Simulation summary

Within PBEsol, rutile TiO2 with 2 Al for Ti and 1 O vacancy in 16 formula units (one quasi-random cell, stress-free, space group Cm) (remark: not checked against measurements) is found to have a lowest zone-centre optical mode frequency (47-atom cell, LO–TO splitting neglected) of 63 cm^-1 and a maximum optical phonon frequency at Γ (47-atom cell, LO–TO splitting neglected) of 857 cm^-1.
a perovskite cell of 8 SrHfO₃ units with 1 of its hafnium atoms replaced by silicon (R3̄, cell relaxed at zero pressure) was studied in PBEsol (remark: not checked against measurements), where its lowest zone-centre optical mode frequency (40-atom cell, LO–TO splitting neglected) equals 56 cm^-1 and its maximum optical phonon frequency at Γ (40-atom cell, LO–TO splitting neglected) equals 843 cm^-1.
Within PBEsol, perovskite SrTiO3 ((111) film clamped to the lattice of SrMoO3, space group Cc) (remark: not checked against measurements; functionals give different space groups) is found to have a lowest zone-centre optical mode frequency (20-atom cell, LO–TO splitting neglected) of 34 cm^-1 and a maximum optical phonon frequency at Γ (20-atom cell, LO–TO splitting neglected) of 804 cm^-1.
Within PBEsol, a (110) rs-MgO/rs-BeO SL (5/1 cation-plane sequence, zero-stress Pm cell) (remark: not checked against measurements) is found to have a lowest zone-centre optical mode frequency (24-atom cell, LO–TO splitting neglected) of 167 cm^-1 and a maximum optical phonon frequency at Γ (24-atom cell, LO–TO splitting neglected) of 950 cm^-1.